Relaxed structures from a DFT study of interstitial As in GaAlSb2 (P-4m2)

They can include metastable forms and reference structures, such as a clean host or a free molecule. Learned potentials proposed many of the starting structures, and made any amorphous part.

A periodic cell (Al24AsGa24Sb48, atomic moments summing to 0.5 μB), relaxed in r2SCAN+rVV10:
97
Lattice="8.6766 0 -12.2576 4.3383 13.0149 -6.1288 8.6766 4.3383 12.2576" pbc="T T T"
As 13.027 12.061 -16.3
Al 10.897 10.939 -15.297
Sb 10.809 8.694 -13.784
Sb 10.805 13.063 -13.711
Sb 15.233 13.076 -13.702
Ga 13.015 8.679 -12.293
Ga 8.666 8.674 -12.237
Ga 8.646 12.965 -12.213
Ga 13.016 13.019 -12.239
Sb 8.697 2.326 -10.781
Sb 13.018 6.515 -10.755
Sb 8.693 6.521 -10.743
Sb 8.67 10.817 -10.711
Sb 13.017 10.834 -10.738
Sb 17.369 15.197 -10.706
Al 6.539 2.157 -9.226
Al 10.846 2.181 -9.203
Al 10.859 6.514 -9.199
Al 10.853 10.837 -9.192
Al 15.188 10.829 -9.198
Al 15.187 15.172 -9.184
Sb 6.517 4.301 -7.673
Sb 10.855 4.345 -7.659
Sb 6.568 8.623 -7.749
Sb 15.179 8.661 -7.659
Sb 6.521 13.005 -7.669
Sb 10.859 13.01 -7.659
Sb 15.192 12.997 -7.651
Sb 10.84 8.675 -7.644
Ga 8.682 4.329 -6.141
Ga 13.019 4.326 -6.135
Ga 8.663 8.665 -6.124
Ga 13.013 8.665 -6.13
Ga 8.689 13.016 -6.143
Ga 13.02 13 -6.131
Ga 17.367 12.997 -6.132
Sb 4.335 6.24 -4.707
Sb 4.327 2.077 -4.566
Sb 8.681 2.173 -4.597
Sb 8.662 6.493 -4.615
Sb 13.008 6.493 -4.614
Sb 12.982 10.835 -4.609
Sb 17.357 10.828 -4.619
Sb 8.607 10.852 -4.621
Sb 13.05 15.161 -4.602
Sb 17.431 15.181 -4.626
Sb 4.337 9.436 -4.152
Al 6.515 2.171 -3.057
Al 2.198 6.515 -3.108
Al 6.471 6.498 -3.102
Al 10.835 6.492 -3.075
Al 15.185 6.494 -3.086
Al 10.793 10.825 -3.075
Al 15.17 10.843 -3.093
Al 10.861 15.162 -3.077
Al 15.243 15.16 -3.077
Al 6.464 10.955 -3.04
Sb 15.185 8.676 -1.561
Sb 6.51 4.345 -1.528
Sb 10.848 4.328 -1.525
Sb 15.191 4.33 -1.536
Sb 2.181 4.359 -1.548
Sb 6.533 8.688 -1.544
Sb 10.84 8.656 -1.533
Sb 10.838 12.994 -1.532
Sb 15.197 12.997 -1.532
Ga 17.367 4.505 -0.069
Ga 17.36 8.778 -0.063
Ga 4.34 4.335 -0.006
Ga 8.677 4.307 -0.004
Ga 13.022 4.336 -0.013
Ga 8.679 8.623 -0.001
Ga 13.023 8.662 -0.031
Ga 13.017 12.997 -0.034
Ga 8.717 13.024 0.055
Sb 4.346 2.164 1.515
Sb 8.683 6.464 1.525
Sb 13.03 6.501 1.508
Sb 8.664 10.8 1.498
Sb 13.02 10.826 1.489
Sb 13.017 15.17 1.487
Al 10.856 6.458 3.043
Al 10.833 10.773 3.001
Al 15.196 10.784 3.013
Al 15.163 15.176 3.047
Al 6.506 6.495 3.051
Al 10.876 15.182 3.053
Sb 10.783 12.953 4.498
Sb 6.502 4.322 4.585
Sb 10.857 4.305 4.601
Sb 10.835 8.622 4.569
Ga 13.013 12.636 5.811
Ga 8.673 4.328 6.098
Ga 13.01 8.447 6.052
Ga 8.677 8.662 6.112
Sb 8.675 6.491 7.631
Al 10.824 6.511 9.196

A periodic cell (Al12AsGa12Sb24, charge -1), relaxed in r2SCAN+rVV10 with forces of up to 0.14 eV/Å left:
49
Lattice="-4.3383 -8.6766 -6.1288 4.3383 -8.6766 6.1288 -8.6766 4.3383 6.1288" pbc="T T T"
Al -2.199 -6.582 -3.035
Al -6.451 -6.44 -3.022
Sb -2.106 -13.088 -1.591
Sb -6.499 -8.672 -1.584
Sb -2.157 -4.366 -1.562
Sb -6.535 -4.23 -1.578
Sb -2.189 -8.749 -1.509
Ga -4.368 -4.281 -0.117
Ga -4.369 -8.77 0.017
Ga -8.679 -4.393 -0.018
Ga -0.006 -0.045 0.001
Sb -4.44 -11.125 1.258
Sb -4.388 -6.449 1.319
Sb 0.075 -10.965 1.4
Sb 0.014 -15.213 1.496
Sb -8.643 -6.571 1.497
Sb 0.036 -6.569 1.463
Sb 0.017 -2.219 1.506
Sb -8.691 -2.296 1.595
Sb -4.297 -2.267 1.558
Al -2.198 -11.052 2.692
Al -2.226 -6.677 2.819
Al -6.435 -10.958 2.988
Al -10.819 -6.553 3.038
Al -6.435 -6.564 3.003
Al 2.08 -10.816 3.136
Al -6.482 -2.244 3.072
Al -2.133 -2.189 3.079
As -3.094 -8.93 3.163
Sb -2.203 -4.475 4.391
Sb -6.32 -8.772 4.51
Sb -6.515 -13.062 4.604
Sb 2.133 -8.662 4.641
Sb -6.482 -4.422 4.575
Sb -6.487 -0.049 4.575
Sb -2.147 -7.949 5.377
Ga -0.057 -4.571 5.899
Ga -8.529 -8.778 5.988
Ga -8.654 -4.407 6.093
Ga -4.282 -4.434 6.071
Ga -4.31 -0.063 6.102
Ga -8.66 -0.044 6.104
Ga 0.112 -8.74 6.312
Ga -4.415 -8.713 6.395
Sb -4.288 -2.257 7.592
Sb 0.061 -6.494 7.72
Sb -4.437 -6.459 7.788
Al -6.466 -2.222 9.129
Al -2.166 -6.538 9.19

A periodic cell (Al12AsGa12Sb24, charge -1), relaxed in r2SCAN+rVV10 with forces of up to 0.14 eV/Å left:
49
Lattice="-4.3383 -8.6766 -6.1288 4.3383 -8.6766 6.1288 -8.6766 4.3383 6.1288" pbc="T T T"
As -4.653 -9.767 -3.631
Al -2.422 -10.784 -3.063
Al -6.517 -6.583 -3.036
Sb -2.267 -4.467 -1.657
Sb -2.235 -12.984 -1.554
Sb -2.12 -8.655 -1.479
Sb -6.55 -4.387 -1.528
Sb -6.67 -8.647 -1.35
Ga -0.042 -12.971 -0.031
Ga -4.349 -8.656 -0.037
Ga -8.72 -4.375 0.006
Ga -4.355 -4.428 -0.045
Ga -0.062 -0.051 0.01
Ga 0.006 -8.689 0.056
Ga -8.817 -8.602 0.172
Sb -0.067 -15.162 1.438
Sb -0.014 -10.86 1.527
Sb -4.309 -10.828 1.477
Sb -4.336 -6.534 1.545
Sb -4.298 -2.27 1.466
Sb -8.683 -2.205 1.51
Sb -0.001 -6.602 1.606
Sb -8.742 -6.434 1.69
Al -6.445 -10.783 3.038
Al -10.908 -2.268 2.965
Al -6.462 -2.303 2.979
Al -2.182 -10.879 3.078
Al 2.145 -10.888 3.079
Al -6.488 -6.484 3.089
Al -2.191 -6.548 3.106
Al 2.176 -6.534 3.137
Al -2.309 -2.165 3.229
Sb -6.465 -0.159 4.507
Sb -6.524 -12.933 4.564
Sb -6.509 -8.65 4.61
Sb -2.199 -8.719 4.636
Sb 2.108 -8.736 4.635
Sb -2.186 -4.389 4.649
Sb -6.496 -4.353 4.658
Ga -8.798 -0.4 5.915
Ga -4.364 -8.686 6.169
Ga -0.04 -8.705 6.185
Ga -0.007 -4.378 6.166
Ga -4.342 -4.345 6.203
Sb -7.793 1.795 6.682
Sb -4.342 -6.524 7.707
Sb -0.033 -6.54 7.702
Sb -4.345 -2.168 7.716
Al -2.191 -6.527 9.282

A periodic cell (Al12AsGa12Sb24, charge +1), relaxed in r2SCAN+rVV10 with forces of up to 0.20 eV/Å left:
49
Lattice="-4.3383 -8.6766 -6.1288 4.3383 -8.6766 6.1288 -8.6766 4.3383 6.1288" pbc="T T T"
Al -6.53 -6.617 -3.102
Sb -6.424 -4.407 -1.584
Sb -2.197 -13.084 -1.538
Sb -6.504 -8.738 -1.521
Sb -2.119 -8.703 -1.522
Sb -2.126 -4.394 -1.472
Ga -4.302 -8.655 -0.051
Ga -0.654 -0.545 -0.076
Ga -0.053 -12.86 -0.018
Ga -4.313 -4.383 0.004
Ga -8.644 -8.701 0.053
Ga 0.026 -4.407 0.052
Ga -8.46 -4.347 0.109
Sb -4.286 -10.822 1.425
Sb -0.067 -10.773 1.5
Sb -4.319 -6.534 1.515
Sb -4.364 -2.223 1.54
Sb -8.594 -2.141 1.537
Sb -8.618 -6.534 1.562
Sb 0.049 -6.525 1.587
Sb 0.125 -14.923 1.666
Sb -0.007 -2.319 1.656
Al 2.068 -11.018 3.005
Al -6.384 -10.775 3.01
Al -2.204 -10.875 3.068
Al -2.164 -6.551 3.065
Al -10.778 -6.532 3.096
Al -6.453 -6.487 3.102
Al -2.229 -2.253 3.124
Al -10.697 -2.203 3.125
Al -6.478 -2.161 3.134
Sb -6.139 -12.943 4.549
Sb 1.687 -8.889 4.489
Sb -2.334 -8.71 4.598
Sb -6.527 -8.645 4.623
Sb -2.21 -4.416 4.636
Sb -6.495 -4.329 4.638
Sb -6.479 0.002 4.673
As -8.246 -11.584 5.378
Ga -0.023 -4.354 6.112
Ga -0.282 -8.721 6.218
Ga -4.416 -8.637 6.178
Ga -4.349 -4.355 6.178
Ga -8.652 -4.279 6.153
Sb -4.378 -6.496 7.724
Sb -0.051 -6.514 7.66
Sb -4.292 -2.204 7.702
Al -2.21 -6.519 9.265
Al -6.441 -2.293 9.277

A periodic cell (Al12AsGa12Sb24, atomic moments summing to 0.4 μB), relaxed in r2SCAN+rVV10 with forces of up to 0.14 eV/Å left:
49
Lattice="-4.3383 -8.6766 -6.1288 4.3383 -8.6766 6.1288 -8.6766 4.3383 6.1288" pbc="T T T"
Al -6.506 -6.539 -3.136
Al -2.176 -10.811 -3.026
Sb -2.124 -4.472 -1.651
Sb -6.565 -4.396 -1.624
Sb -2.163 -12.978 -1.516
Sb -2.157 -8.666 -1.483
Sb -6.453 -8.576 -1.429
Ga -4.408 -4.699 -0.189
Ga -0.003 -12.998 0.024
Ga -4.357 -12.925 -0.029
Ga -8.689 -8.634 0.006
Ga 0.013 -8.648 0.03
Ga -8.668 -4.388 -0.028
Ga -4.299 -8.663 0.078
Ga -0.118 -4.272 0.111
Sb -3.38 -2.463 0.536
Sb 0.028 -15.183 1.505
Sb -4.328 -10.83 1.543
Sb 0.016 -10.827 1.541
Sb -8.581 -2.229 1.474
Sb -4.338 -6.565 1.616
Sb -8.692 -6.5 1.556
Sb -0.005 -6.483 1.557
Sb -0.069 -2.098 1.626
As -4.545 -1.053 2.449
Al -10.762 -2.284 2.968
Al -6.5 -10.854 3.085
Al -2.151 -10.841 3.074
Al 2.164 -10.849 3.11
Al -6.537 -6.532 3.111
Al -2.147 -6.492 3.124
Al -6.56 -2.149 3.202
Al -2.304 -2.046 3.16
Sb 2.197 -8.583 4.537
Sb -6.52 -13.029 4.613
Sb -6.507 -8.7 4.639
Sb -2.193 -8.687 4.633
Sb -6.485 -4.364 4.636
Sb -2.214 -4.286 4.596
Sb -6.629 0.042 4.754
Ga 4.322 -8.667 6.129
Ga 0.002 -8.546 6.093
Ga -4.347 -8.677 6.182
Ga -4.33 -4.359 6.179
Sb -0.024 -6.402 7.624
Sb -4.296 -2.143 7.625
Sb -4.337 -6.515 7.702
Al -6.46 -2.077 9.147
Al -2.163 -6.54 9.239

A periodic cell (Al12AsGa12Sb24, atomic moments summing to 0.5 μB), relaxed in r2SCAN+rVV10 with forces of up to 0.22 eV/Å left:
49
Lattice="-4.3383 -8.6766 -6.1288 4.3383 -8.6766 6.1288 -8.6766 4.3383 6.1288" pbc="T T T"
Al -6.472 -6.562 -3.041
Sb -6.542 -8.841 -1.645
Sb -2.109 -8.726 -1.579
Sb -6.481 -4.357 -1.553
Sb -2.157 -12.986 -1.496
Sb -2.165 -4.388 -1.504
Ga -4.364 -8.899 -0.188
Ga 0.013 -13.043 0.031
Ga -12.987 -4.364 0.003
Ga -4.341 -4.404 0.022
Ga -8.632 -4.34 -0.005
Ga -4.133 -13.019 0.199
Sb -4.418 -6.757 1.296
Sb 0.12 -6.587 1.392
Sb -4.382 -2.088 1.354
Sb 0.023 -15.221 1.53
Sb 0.026 -10.86 1.518
Sb -8.609 -6.528 1.488
Sb -8.63 -2.164 1.506
Sb 0.06 -2.216 1.485
Sb -4.269 -10.813 1.622
Al -2.131 -6.689 2.691
Al -2.193 -2.306 2.844
Al -6.429 -6.587 3.019
Al -10.782 -6.535 3.017
Al -10.806 -2.191 3.049
Al -6.443 -2.18 3.03
Al 2.158 -10.895 3.104
Al -6.484 -10.849 3.102
Al -2.093 -10.798 3.129
As -3.148 -4.582 3.112
Al 2.094 -6.483 3.163
Sb -6.371 -4.389 4.532
Sb -6.474 -13.029 4.611
Sb -6.496 -8.691 4.631
Sb 2.199 -8.696 4.597
Sb -2.174 -8.562 4.553
Sb -6.457 -0.031 4.585
Sb -2.151 -3.825 5.342
Ga -0.015 -8.597 6.028
Ga -8.566 -4.424 6.019
Ga -4.316 -8.652 6.124
Ga -8.633 -0.03 6.088
Ga -4.3 -0.034 6.125
Ga -4.503 -4.265 6.431
Sb 0.034 -6.566 7.687
Sb -4.333 -6.546 7.729
Sb -4.413 -2.053 7.837
Al -2.134 -6.522 9.219

A periodic cell (Al12AsGa12Sb24, atomic moments summing to 0.5 μB), relaxed in r2SCAN+rVV10 with forces of up to 0.11 eV/Å left:
49
Lattice="-4.3383 -8.6766 -6.1288 4.3383 -8.6766 6.1288 -8.6766 4.3383 6.1288" pbc="T T T"
Ga -4.346 -8.685 -6.073
Al -2.207 -6.506 -3.015
Al -6.359 -6.442 -2.771
Sb -2.069 -12.989 -1.613
Sb -2.128 -8.686 -1.49
Sb -2.164 -4.336 -1.483
Sb -6.423 -4.238 -1.396
Sb -6.338 -8.712 -1.34
Ga -4.309 -12.77 -0.279
Ga -8.653 -8.675 0.008
Ga -8.647 -4.297 0.033
Ga -0.066 -4.406 0.13
Ga -4.268 -4.255 0.12
Ga -4.195 -8.717 0.164
Sb 0.093 -10.873 1.493
Sb -8.625 -6.485 1.508
Sb -4.344 -2.034 1.54
Sb -0.054 -15.179 1.563
Sb -4.31 -10.937 1.551
Sb -0.013 -6.578 1.605
Sb -4.305 -6.48 1.553
Sb -8.69 -2.168 1.595
Sb 0.01 -2.177 1.557
As -4.161 1.279 2.925
Al -2.11 -10.982 2.964
Al -10.789 -6.462 3.031
Al -2.172 -2.019 3.048
Al -6.487 -10.857 3.09
Al -6.479 -6.503 3.087
Al -2.183 -6.527 3.115
Al -6.503 -2.134 3.118
Sb -2.305 -8.822 4.419
Sb 2.24 -8.707 4.544
Sb -2.213 -4.24 4.47
Sb -6.463 -8.685 4.613
Sb -6.443 -4.33 4.615
Sb -6.499 -12.979 4.664
Sb -6.606 -0.053 4.758
Ga -0.079 -8.848 5.787
Ga -8.638 -8.702 6.125
Ga -8.619 -4.345 6.131
Ga -4.27 -4.337 6.145
Ga -4.301 -8.722 6.155
Sb -0.516 -6.458 6.787
Sb -4.193 -6.53 7.653
Sb -4.295 -2.172 7.657
Al -6.402 -6.554 9.167
Al -6.469 -2.181 9.179
Al -2.099 -6.531 9.382

A periodic cell (Al12AsGa12Sb24, atomic moments summing to 0.5 μB), relaxed in r2SCAN+rVV10:
49
Lattice="-4.3383 -8.6766 -6.1288 4.3383 -8.6766 6.1288 -8.6766 4.3383 6.1288" pbc="T T T"
As -4.337 -7.802 -4.1
Al -2.238 -10.87 -3.128
Al -6.453 -6.66 -3.086
Al -2.239 -6.666 -3.121
Sb -2.224 -13.041 -1.629
Sb -2.144 -4.425 -1.601
Sb -6.574 -8.784 -1.491
Sb -2.141 -8.753 -1.505
Sb -6.549 -4.44 -1.549
Ga -4.327 -4.382 -0.082
Ga -4.351 -8.73 -0.029
Ga -8.689 -4.376 0.003
Sb 0.01 -10.678 1.435
Sb -4.318 -6.53 1.448
Sb -0.048 -2.313 1.432
Sb -4.316 -10.89 1.494
Sb -8.718 -6.548 1.507
Sb 0.012 -6.512 1.52
Sb -8.742 -2.198 1.489
Sb -4.357 -2.237 1.47
Sb 0.005 -13.816 1.93
Al -6.502 -10.896 3.009
Al -2.143 -10.926 3.031
Al -2.181 -6.572 3.041
Al -6.483 -6.486 2.953
Al -6.532 -2.195 3.002
Al -2.186 -2.242 3.03
Sb -6.409 -8.663 4.444
Sb -6.484 -13.053 4.548
Sb -6.487 -4.353 4.54
Sb -2.171 -8.755 4.567
Sb 2.132 -8.751 4.558
Sb -2.155 -4.401 4.577
Sb -6.507 -0.046 4.557
Ga -8.637 -8.364 5.757
Ga -4.334 -8.71 6.097
Ga -0.011 -8.741 6.103
Ga -4.33 -4.395 6.084
Ga 0.014 -4.385 6.116
Ga -8.632 -4.223 6.068
Ga -8.673 -0.107 6.07
Ga -4.392 -0.063 6.157
Sb -4.314 -6.551 7.614
Sb 0.066 -6.572 7.605
Sb -4.345 -2.25 7.63
Al -6.504 -6.571 9.134
Al -2.119 -6.553 9.146
Al -6.494 -2.242 9.173
Ga -4.348 -4.513 12.11

A periodic cell (Al12AsGa12Sb24, charge +1), relaxed in HSE06 with forces of up to 0.11 eV/Å left:
49
Lattice="-4.3383 -8.6766 -6.1288 4.3383 -8.6766 6.1288 -8.6766 4.3383 6.1288" pbc="T T T"
Al -6.415 -6.57 -3.026
Al -2.234 -10.76 -2.943
Sb -1.761 -8.43 -1.739
Sb -6.551 -4.372 -1.57
Sb -6.748 -8.793 -1.513
Sb -2.162 -4.271 -1.519
Sb -2.196 -12.967 -1.444
As -4.713 -10.274 -0.677
Ga -3.781 -8.165 -0.178
Ga -4.372 -4.35 -0.064
Ga -0.013 -13.005 0.041
Ga -8.695 -4.363 0.007
Ga -0.02 -4.296 0.043
Ga -0.031 -0.02 0.048
Sb -8.578 -2.119 1.404
Sb 0.057 -15.187 1.541
Sb -0.007 -10.816 1.52
Sb 0.018 -6.469 1.54
Sb -4.361 -2.265 1.499
Sb -8.754 -6.504 1.578
Sb -4.35 -6.407 1.59
Sb -0.024 -2.143 1.603
Sb -4.533 -11.239 1.736
Al -10.701 -1.954 2.918
Al -2.196 -10.858 3.025
Al 2.161 -10.791 3.079
Al -6.575 -6.568 3.071
Al -2.138 -6.518 3.062
Al 2.134 -6.448 3.133
Al -2.233 -2.279 3.069
Al -6.504 -2.198 3.062
Al -6.702 -10.906 3.201
Sb -2.151 -8.692 4.541
Sb -6.53 -8.696 4.629
Sb 2.164 -8.641 4.62
Sb -6.417 -4.38 4.575
Sb -6.567 -0.042 4.617
Sb -6.552 -13.095 4.656
Sb -2.154 -4.421 4.658
Ga -0.006 -8.81 6.111
Ga -4.295 -8.633 6.058
Ga -0.011 -4.648 6.228
Ga -4.311 -4.39 6.159
Ga -8.501 -4.289 6.17
Ga -4.493 -0.016 6.253
Sb -4.34 -6.54 7.67
Sb -4.416 -2.217 7.681
Sb 0.034 -6.768 7.756
Al -2.18 -6.563 9.222

A periodic cell (Al12AsGa12Sb24, net moment 1 μB), relaxed in HSE06:
49
Lattice="-4.3383 -8.6766 -6.1288 4.3383 -8.6766 6.1288 -8.6766 4.3383 6.1288" pbc="T T T"
As -4.333 -9.554 -4.084
Al -2.224 -10.659 -3.115
Al -6.49 -6.448 -3.108
Sb -2.209 -4.345 -1.655
Sb -2.169 -12.89 -1.578
Sb -6.482 -4.28 -1.579
Sb -6.558 -8.566 -1.489
Sb -2.148 -8.576 -1.509
Ga -4.356 -12.946 -0.058
Ga -8.655 -4.289 -0.063
Ga -8.717 -8.627 0.025
Ga -4.346 -8.617 -0.021
Ga -4.307 -4.32 -0.044
Sb -0.014 -15.06 1.426
Sb -0.016 -6.663 1.449
Sb -4.239 -2.141 1.446
Sb -4.341 -10.791 1.491
Sb 0.008 -10.829 1.512
Sb -4.353 -6.459 1.499
Sb -8.739 -6.432 1.486
Sb -8.65 -2.133 1.468
Sb 0.001 -3.532 1.955
Al -6.521 -10.787 3.009
Al -2.176 -10.775 3.035
Al -6.539 -6.467 3.015
Al -2.171 -6.422 3.027
Al 2.121 -6.422 3.043
Al -10.859 -2.158 2.957
Al -6.427 -2.179 2.958
Al -2.121 -2.019 3.061
Sb -6.416 -0.002 4.448
Sb -6.474 -12.973 4.515
Sb 2.149 -8.614 4.545
Sb -6.488 -4.31 4.546
Sb -6.515 -8.63 4.552
Sb -2.166 -8.596 4.556
Sb -2.228 -4.246 4.585
Ga -8.643 -0.301 5.77
Ga -8.664 -12.866 5.978
Ga -8.677 -8.569 6.076
Ga -4.341 -8.64 6.078
Ga -0.002 -8.624 6.096
Ga -8.644 -4.434 6.062
Ga -4.364 -4.31 6.139
Sb -4.346 -6.493 7.629
Sb 0.023 -6.438 7.591
Sb -4.387 -2.131 7.646
Al -2.152 -6.465 9.116
Al -6.497 -6.461 9.168

A periodic cell (Al12AsGa12Sb24, charge -1), relaxed in HSE06:
49
Lattice="-4.3383 -8.6766 -6.1288 4.3383 -8.6766 6.1288 -8.6766 4.3383 6.1288" pbc="T T T"
As -4.368 -7.877 -4.077
Al -2.275 -10.794 -3.077
Al -6.411 -6.661 -3.138
Al -2.341 -6.567 -3.143
Sb -2.264 -12.993 -1.628
Sb -6.597 -8.743 -1.46
Sb -2.178 -8.665 -1.49
Sb -6.571 -4.476 -1.525
Sb -2.131 -4.423 -1.515
Ga -4.345 -4.359 -0.059
Ga -4.373 -8.727 0.003
Ga -8.691 -4.37 0.047
Ga -0.023 -4.431 0.025
Sb -4.324 -10.899 1.523
Sb -0.004 -10.711 1.463
Sb -4.342 -6.514 1.482
Sb -0.077 -2.3 1.496
Sb -8.793 -2.194 1.536
Sb -4.389 -2.231 1.525
Sb -8.749 -6.545 1.562
Sb -0.01 -6.529 1.565
Sb -0.013 -13.837 1.924
Al 2.144 -10.952 3.042
Al -6.508 -10.902 3.036
Al -6.507 -6.474 2.99
Al -6.576 -2.18 3.045
Al -2.144 -10.968 3.059
Al -2.209 -6.58 3.075
Al 2.151 -6.565 3.093
Al -2.217 -2.212 3.085
Sb -6.442 -8.662 4.459
Sb -6.505 -13.051 4.589
Sb -2.194 -8.773 4.586
Sb 2.101 -8.768 4.557
Sb -2.188 -4.401 4.601
Sb -6.521 -4.345 4.581
Sb -6.534 -0.04 4.614
Ga -8.684 -8.398 5.772
Ga -8.737 4.157 6.004
Ga -4.365 -8.721 6.126
Ga -0.033 -8.747 6.131
Ga -4.359 -4.393 6.127
Ga -0.011 -4.391 6.143
Ga -8.689 -4.241 6.106
Ga -4.396 -0.06 6.197
Sb 0.046 -6.578 7.638
Sb -4.335 -6.56 7.658
Sb -4.375 -2.244 7.683
Al -2.133 -6.552 9.191

A periodic cell (Al12AsGa12Sb24, charge -3), relaxed in HSE06 with forces of up to 0.19 eV/Å left:
49
Lattice="-4.3383 -8.6766 -6.1288 4.3383 -8.6766 6.1288 -8.6766 4.3383 6.1288" pbc="T T T"
Ga -4.371 -8.703 -5.939
As -4.317 -8.643 -3.467
Al -2.55 -6.752 -3.285
Al -2.601 -10.563 -3.183
Al -6.159 -6.683 -3.181
Sb -2.278 -12.768 -1.657
Sb -2.241 -4.563 -1.745
Sb -6.442 -4.467 -1.576
Sb -6.641 -8.667 -1.353
Sb -1.978 -8.636 -1.353
Ga -4.301 -8.671 0.01
Ga -8.608 -4.388 -0.004
Ga -4.262 -4.314 -0.049
Ga -4.296 -13.04 0.067
Ga -8.776 -8.661 0.202
Ga 0.105 -8.666 0.209
Sb -0.06 -14.704 1.001
Sb -0.118 -2.655 1.113
Sb -4.333 -6.452 1.522
Sb -4.332 -10.849 1.591
Sb 0.078 -10.79 1.648
Sb -8.777 -2.236 1.566
Sb -4.247 -2.211 1.574
Sb 0.05 -6.556 1.674
Sb -8.852 -6.447 1.66
Al -6.526 -6.411 3.016
Al -6.493 -2.227 3.016
Al -1.915 -2.029 3.005
Al -2.145 -10.894 3.126
Al -2.191 -6.473 3.129
Al -6.508 -10.858 3.154
Al 2.185 -6.459 3.251
Sb -6.454 -8.572 4.525
Sb -2.108 -4.251 4.605
Sb -6.477 -0.1 4.585
Sb -6.532 -13.03 4.705
Sb -2.177 -8.687 4.65
Sb 2.174 -8.698 4.708
Sb -6.483 -4.325 4.667
Ga -8.722 -8.19 5.842
Ga -8.766 -0.458 5.873
Ga -4.36 -8.713 6.187
Ga -0.016 -8.695 6.221
Ga -4.274 -4.321 6.156
Sb -4.276 -6.513 7.697
Sb 0.116 -6.533 7.754
Sb -4.374 -2.198 7.777
Al -6.424 -6.55 9.294
Al -2.105 -6.523 9.268

A periodic cell (Al12AsGa12Sb24, charge -2, net moment 1 μB), relaxed in HSE06 with forces of up to 0.19 eV/Å left:
49
Lattice="-4.3383 -8.6766 -6.1288 4.3383 -8.6766 6.1288 -8.6766 4.3383 6.1288" pbc="T T T"
As -3.764 -8.708 -3.736
Al -2.367 -10.669 -3.198
Al -2.373 -6.703 -3.231
Al -6.405 -6.47 -3.167
Sb -2.246 -12.809 -1.576
Sb -6.393 -8.681 -1.614
Sb -2.237 -4.54 -1.642
Sb -6.53 -4.375 -1.517
Sb -1.914 -8.665 -1.32
Ga -0.076 -12.583 -0.102
Ga -4.347 -12.999 0.045
Ga -8.584 -8.666 -0.028
Ga -4.223 -8.681 -0.003
Ga -4.329 -4.364 -0.02
Ga -8.692 -4.348 0.018
Ga 0.005 -0.094 0.085
Ga 0.129 -8.622 0.263
Sb -0.143 -14.791 1.179
Sb -0.187 -2.645 1.291
Sb -8.744 -6.512 1.542
Sb -4.361 -6.5 1.542
Sb -8.755 -2.185 1.548
Sb -4.363 -2.214 1.528
Sb -4.361 -10.829 1.582
Sb 0.062 -10.736 1.703
Sb 0.071 -6.519 1.72
Al -2.14 -2.248 3.009
Al -2.185 -10.85 3.123
Al -6.539 -10.831 3.119
Al -6.542 -6.458 3.062
Al -2.2 -6.495 3.12
Al -6.541 -2.205 3.051
Al 2.22 -10.895 3.218
Al 2.245 -6.425 3.229
Sb -6.535 -13.017 4.622
Sb -6.536 -8.611 4.595
Sb -6.471 -0.058 4.587
Sb -2.198 -8.673 4.652
Sb 2.19 -8.67 4.696
Sb -6.516 -4.328 4.667
Sb -2.2 -4.332 4.661
Ga -8.732 -0.397 5.952
Ga -4.387 -8.682 6.17
Ga -0.016 -8.683 6.182
Ga -4.353 -4.341 6.198
Sb -4.361 -6.523 7.712
Sb -0.008 -6.506 7.694
Sb -4.354 -2.137 7.686
Al -2.179 -6.52 9.233

A periodic cell (Al12AsGa12Sb24, charge +1), relaxed in DD-RSH-CAM:
49
Lattice="-4.3383 -8.6766 -6.1288 4.3383 -8.6766 6.1288 -8.6766 4.3383 6.1288" pbc="T T T"
Al -6.409 -6.571 -3.022
Al -2.235 -10.758 -2.94
Sb -1.757 -8.425 -1.751
Sb -6.553 -4.368 -1.579
Sb -6.739 -8.791 -1.512
Sb -2.162 -4.269 -1.523
Sb -2.199 -12.963 -1.447
As -4.709 -10.289 -0.686
Ga -3.783 -8.169 -0.181
Ga -4.374 -4.359 -0.063
Ga -0.013 -13.006 0.041
Ga -8.694 -4.364 0.006
Ga -0.018 -4.293 0.044
Ga -0.032 -0.022 0.049
Sb -8.573 -2.117 1.405
Sb 0.059 -15.188 1.546
Sb -0.008 -10.818 1.526
Sb 0.018 -6.467 1.544
Sb -4.361 -2.27 1.506
Sb -8.759 -6.502 1.585
Sb -4.358 -6.416 1.601
Sb -0.025 -2.143 1.613
Sb -4.537 -11.23 1.739
Al -10.699 -1.947 2.913
Al -2.199 -10.855 3.021
Al 2.159 -10.788 3.08
Al -6.581 -6.57 3.073
Al -2.141 -6.518 3.058
Al 2.132 -6.443 3.134
Al -2.233 -2.28 3.072
Al -6.504 -2.198 3.062
Al -6.705 -10.904 3.202
Sb -2.15 -8.69 4.531
Sb -6.53 -8.696 4.625
Sb 2.165 -8.636 4.613
Sb -6.418 -4.381 4.568
Sb -6.564 -0.042 4.61
Sb -6.552 -13.095 4.651
Sb -2.151 -4.425 4.652
Ga -0.007 -8.814 6.109
Ga -4.293 -8.63 6.055
Ga -0.011 -4.651 6.233
Ga -4.309 -4.392 6.158
Ga -8.502 -4.291 6.171
Ga -4.491 -0.014 6.255
Sb -4.342 -6.54 7.678
Sb -4.418 -2.218 7.686
Sb 0.039 -6.775 7.768
Al -2.179 -6.562 9.221
